Task: estimate the DFT (r2SCAN) result for an In atom (neighbours O at 2.06, 2.09, 2.28, 2.37 and 2.39 Å; H at 1.91 Å; nearest metal Zn at 3.15 Å; 1.91 Å from the defect) at an O vacancy holding one H (charge +1; as H on metal; the missing O was bonded to 2 In and 1 Zn; nearest metals In at 2.1 Å, In at 2.1 Å, Zn at 2.7 Å, Zn at 3.6 Å and Zn at 3.6 Å) in amorphous InGaZnO4 of low density (5.53 g/cm³) (remark: such values missed their lab check, which had only other elements; a learned potential made the glass; the sign means little, as η is near 1).
Answer: ¹¹⁵In C_Q -239 MHz and asymmetry parameter η of the electric field gradient tensor 0.98